According to DFT-r2SCAN, diffusion of interstitial hydrogen in 4H-SiC (charge state +1) has a migration barrier within the (0 0 1) plane of 0.54 eV and an upper-bound migration barrier for 3D percolation of 0.71 eV.

According to DFT-r2SCAN, the (010) surface of Cu3VTe2Se2 (Cmm2) (ending in half a plane of Cu over Se) has a perpendicular relaxation of the outermost copper atoms away from the slab's central plane of -0.36 Å.